Sc3C in R-3m, (11-20) surface, 4.9 Å film
functional: r²SCAN+rVV10
remark: doubtful: it includes the strain energy of another functional's geometry
surface formation energy: 1.73 J/m^2

tetragonal lanthanum rhodium germanide (LaRh4Ge2) in P42/mnm, (001) face, 9.7 Å film
functional: r2SCAN
surface formation energy: 1.88 J/m^2

cubic rubidium rhenium chloride (Rb2ReCl6) in Fm-3m, (111) face, 11.5 Å film
functional: r2SCAN
remark: not the ground state
surface formation energy: 0.09 J/m^2

rhombohedral Ba-Ca-Mg-In compound BaCa2Mg2In2(11-20) surface in R-3m, 5.1 Å film
functional: r2SCAN
surface formation energy: 0.61 J/m^2

tetragonal uranium bismuth telluride (UBiTe) in P4/nmm, (100) face, 8.7 Å film
functional: PBEsol+D4
remark: doubtful: it includes the strain energy of another functional's geometry
surface formation energy: 1.09 J/m^2

In6N3PAs2 in P31m, (10-10) surface, 5.8 Å film
functional: PBEsol
surface formation energy: 0.50 J/m^2

tetragonal Mg-Pd-Al compound Mg4PdAl(100) surface in I422, 13.4 Å film
functional: EAM (force field)
surface formation energy: 0.63 J/m^2

rhombohedral indium gallium aluminum oxide (InGa2AlO6) in R-3, (11-20) face, 5.2 Å film
functional: HSE06
surface formation energy: 1.16 J/m^2

rhombohedral Rb-Na-Tl-Bi compound RbNaTlBi(11-20) surface in R3m, 7.9 Å film
functional: LDA
remark: doubtful: it includes the strain energy of another functional's geometry
surface formation energy: 0.33 J/m^2

cubic Ba-Ni-Sn compound BaNiSn(110) surface in P213, 9.7 Å film
functional: SG4
remark: doubtful: it includes the strain energy of another functional's geometry
surface formation energy: 0.79 J/m^2

orthorhombic Sr-La-In compound SrLa5In6(001) surface in Immm, 8.3 Å film
functional: HSE06
remark: doubtful: it includes the strain energy of another functional's geometry
surface formation energy: 0.87 J/m^2

orthorhombic Fe-Pt-Pd-Ni compound Fe5Pt2PdNi2(110) surface in Pmmm, 6.4 Å film
functional: HSE12s
remark: doubtful: it includes the strain energy of another functional's geometry
surface formation energy: 1.48 J/m^2

CaPtP in P63/mmc, (11-20) surface, 8.0 Å film
functional: rev-vdW-DF2
remark: doubtful: it includes the strain energy of another functional's geometry
surface formation energy: 1.36 J/m^2

tetragonal yttrium iridium phosphide (YIr2P2) in P4/nmm, (100) face, 4.1 Å film
functional: r2SCAN
surface formation energy: 1.42 J/m^2

tetragonal titanium zinc antimonide (Ti5ZnSb2) in I4/mcm, (101) face, 11.4 Å film
functional: r²SCAN+SOC
remark: doubtful: it includes the strain energy of another functional's geometry
surface formation energy: 1.63 J/m^2

tetragonal Fe-Rh-Ga compound FeRh5Ga4(101) surface in P4/mmm, 11.7 Å film
functional: PBEsol
surface formation energy: 2.33 J/m^2

tetragonal gadolinium osmium silicide (GdOs2Si2) in I4/mmm, (100) face, 4.1 Å film
functional: HSE06
remark: doubtful: it includes the strain energy of another functional's geometry
surface formation energy: 2.55 J/m^2

trigonal Ni-Ag-Cu-Al compound NiAgCu2Al6(11-20) surface in P3m1, 6.2 Å film
functional: r2SCAN
surface formation energy: 1.21 J/m^2

Co3Cu4 in Imm2, (110) surface, 10.1 Å film
functional: BLYP
remark: doubtful: it includes the strain energy of another functional's geometry
surface formation energy: 1.34 J/m^2

orthorhombic Ni2GeSi(010) surface in Pmc21, 11.3 Å film
functional: LDA
remark: doubtful: it includes the strain energy of another functional's geometry
surface formation energy: 2.51 J/m^2

trigonal Sc-Pt-Sn compound Sc2Pt3Sn(10-10) surface in P-3m1, 4.0 Å film
functional: vdW-DF3-opt2
remark: doubtful: it includes the strain energy of another functional's geometry
surface formation energy: 1.44 J/m^2

Ca2Rh in I4/mcm, (101) surface, 11.5 Å film
functional: PBEsol
surface formation energy: 0.77 J/m^2

cubic Sc-Sn compound Sc3Sn(111) surface in Pm-3m, 5.1 Å film
functional: PBEsol
surface formation energy: 1.20 J/m^2

In4GaPAs4 in Cm, (010) surface, 8.4 Å film
functional: r²SCAN+rVV10
surface formation energy: 0.71 J/m^2